With HSE06, we obtain for the Be(B)–C(N) pair in c-boron nitride (most stable geometry for each charge state) (remark: not checked against measurements) a lowest principal value of the elastic dipole (positive if it expands the crystal) (charge -1, Fermi level at the valence band top) of 7.6 eV, a middle principal value of the elastic dipole (positive if it expands the crystal) (charge -1, Fermi level at the valence band top) of 14.2 eV and a highest principal value of the elastic dipole (positive if it expands the crystal) (charge -1, Fermi level at the valence band top) of 14.2 eV. Calculations on the dissociation of adsorbed Si3H8 into adsorbed SiH3SiH2 and SiH3 on Si-terminated NbSi2(10-12) with 6.5 preadsorbed Br atoms per nm² (surface cell area 1.53 nm²) with r2SCAN+rVV10//rev-vdW-DF2 (remark: the same calculation in rev-vdW-DF2 missed its lab check on clean surfaces' barriers; the surface itself rearranges; the layer rearranges into a higher form than its reference, and a lower one may exist; only an estimate, as no saddle converged) yield an energy of the transition state relative to the gas-phase reactant of 1.94 eV. Calculations on Ge-Si bond breaking by NH2O⁻(aq) in SiGe modeled as a GeH2(OH)-SiH3 cluster (3 added explicit waters, c(etchant) = 1 mol/L, along the associative path) with ωB97M-V/SMD//B3LYP-D4 (remark: this method missed its lab check; the change with temperature is unreliable; ωB97M-V's barriers for Ge and SiGe are far above those from measured etch rates) yield a Gibbs energy barrier at 80 °C (largest rise from the reactants or any minimum reached first) of 90.6 kJ/mol and a log10 of the Eyring rate per bond in s⁻¹ (80 °C, 1 mol/L of etchant) of -0.5. With PBEsol, we obtain for a perovskite SrTiO3/SrZrO3 (110) superlattice (2:2 layering, zero stress, Pc, pc axes labelled a ≤ b, monodomain at 0 K, strain held fixed) (remark: the same calculation in r2SCAN+rVV10 missed its lab check; the cell is polar, so this may be a frozen ferroelectric's response; omits the quantum motion that keeps real SrTiO3 non-polar) a lowest principal static permittivity of 31.7, a middle principal static permittivity of 68.0 and a highest principal static permittivity of 82.9. Calculations on aqueous [SbOF3(OH)2]²⁻ + 2 H⁺ + 2 e⁻ → [SbF3(OH)2]²⁻ + H2O with ωB97M-V/SMD//B3LYP-D4 with 12 explicit outer waters (remark: the method's mean absolute error on like measurements is 0.19 V; a structure keeps a stray imaginary mode) yield a standard reduction potential vs SHE of 0.58 V. With HSE06//r2SCAN+rVV10, we obtain for a single Pt adatom on one-layer MoTe2 (remark: the same calculation in r2SCAN+rVV10 missed its lab check on barriers) a hopping diffusion barrier in the easiest direction of 0.661 eV. Calculations on a Si vacancy near the interface of pseudomorphic Si on Si0.75Ge0.25(001) (7.6 Å into the Si0.75Ge0.25 from interface 1, at a site bonded to 1 Ge + 3 Si) with HSE06 (remark: one site in one model; this method missed its lab check) yield a transition level above valence band of Si0.75Ge0.25 (-1/-2) of 0.80 eV, a transition level below conduction band of Si0.75Ge0.25 (-1/-2) of 0.20 eV, a transition level above valence band of Si (-1/-2) of 0.97 eV and a transition level below conduction band of Si (-1/-2) of 0.02 eV. With r2SCAN, we obtain for GaSb in F-43m (under a constant hydrostatic tension of 2 GPa, in shear on (111) along [11-2], other stresses relaxed, stress and strain counted from the hydrostatic state) a volume change (at 21% shear strain) of -0.5 %, a volume change (at 24.5% shear strain) of -0.9 %, a volume change (at 28% shear strain) of -1.4 %, a volume change (at 31.5% shear strain) of -2.1 %, a volume change (at 35% shear strain) of -2.8 % and a volume change (at 38.5% shear strain) of -3.7 %. Calculations on As on N's site next to Fe on Ga's site in wurtzite GaN in P63mc (charge 0, spin 5/2, about C3v symmetry, nucleus: Fe with 3 N at 1.95 Å and 1 As at 2.30 Å, part of the defect and with the most spin) with r2SCAN on HSE06 geometries (remark: transition-metal guests' couplings missed their lab check; the orbital term is left out, and may be large) yield an isotropic ⁵⁷Fe hyperfine coupling a of -8.16 MHz and an axial ⁵⁷Fe hyperfine coupling b (A∥ = a + 2b) of -0.49 MHz. Calculations on an F atom (bonded to C; one of 5 alike) of intact adsorbed hexafluoroacetylacetone (enol) on pristine tungsten (110) substrate (0.88 nm⁻² coverage) with RPBE ΔSCF on r2SCAN+rVV10 geometries (remark: not checked against measurements) yield a core-level F 1s binding-energy shift (relative to F bonded to C in gaseous Hhfac, a weighted mean over 6 such atoms, after adding the adsorbate-free surface's work function) of -2.20 eV. Calculations on an ordered monolayer of the silanetriol C4H12O3Si (O-H* + R-Si(OH)3 → O-Si(OH)2R* + H2O, R = butyl) on hydroxylated monoclinic HfO2(-111), with 2.3 terminal OH and 2.3 bridging OH per nm² (2.29 molecules per nm², 1 per cell) with optB88-vdW on rev-vdW-DF2 geometries (remark: this kind of calculation missed its lab check; such changes were mostly too negative; the silanes aren't cross-linked; protons moved, so the layer isn't quite the equation's product; includes a rearrangement of the surface) yield a change in work function on coating (the step in the vacuum level, with no band bending) of -1.30 eV. Calculations on a neutral Si atom on Ga's site in clean GaP(110) surface (1.25 nm² surface cell) with r2SCAN+rVV10 yield a Bader charge of the Si atom (in the top atomic layer) of 1.49 e, a Bader charge of the Si atom (in the second atomic layer) of 2.00 e, a Bader charge of the Si atom (in the third atomic layer) of 2.02 e, a Bader charge of the Si atom (in the fourth atomic layer) of 2.04 e and a Bader charge of the Si atom (in the sixth atomic layer) of 2.02 e. Calculations on a Zn atom (bonded to 5 O at 1.92 to 2.27 Å) in amorphous indium gallium zinc oxide with an atomic ratio of In:Ga:Zn = 2:3:1 (melt-quench model no. 8, without defects) with r2SCAN with semicore states (remark: such values missed their lab check; a learned potential made the glass; the sign means little, as η is near 1) yield a quadrupole coupling C_Q of ⁶⁷Zn of 9.8 MHz. Calculations on a W atom (bonded to 2 O at 1.96 to 2.19 Å and 8 W at 2.71 to 3.31 Å; bonded to the added O; in the electrode's outer plane) at interstitial O (1.3 Å outside the electrode's outer plane) in a stack of monoclinic HfO2(010) sandwiched between W(110) electrodes with 5.6 additional O atoms/nm² with LAK ΔSCF on r2SCAN geometries (remark: atoms' shifts narrowly missed their lab check; one small model of the interface) yield a core-level W 4f7/2 binding energy (from the Fermi level, calibrated to one measured line) of 31.79 eV and a core-level W 4f binding-energy shift (relative to the mean line inside the electrode without the defect) of 0.64 eV. With PBEsol on r2SCAN+rVV10 geometries, we obtain for a short-circuited RuAl(110)/Hf0.5Zr0.5O2(001)/RuAl(110) capacitor with a ferroelectric Pca2_1 film (8 cation planes thick, ordered alloy, CsCl-type RuAl strained to fit the film, abrupt single-domain model, polarization counted from cubic fluorite, with 1/2 O removed and 1/2 F added for each outermost cation at its top interface) (remark: not checked against measurements; such voltages were far off in lab checks, mostly with the wrong sign) a built-in voltage (top electron barrier minus bottom, at zero displacement field) of 0.17 V. Calculations on the reaction Rh(cod)(Cp)* → Rh(cyclo[CH2CH2CHCHCH2CHCHCH])(Cp)* + H* on Rh(111) precovered with 7.6 O per nm² (1.57 nm² cell, cod: 1,5-cyclooctadiene) with rev-vdW-DF2 (remark: this method missed its lab check on clean surfaces' barriers; the layer rearranges into a higher form than its reference, and a lower one may exist; the layer has a lower arrangement that the search missed; the search may have missed a lower arrangement of the layer) yield an activation barrier from the adsorbed reactant of 0.85 eV.